## lonsdaleite Si
MACE-MPA-0 (machine-learned potential) results
E − E(diamond structure): -2.89 meV per atom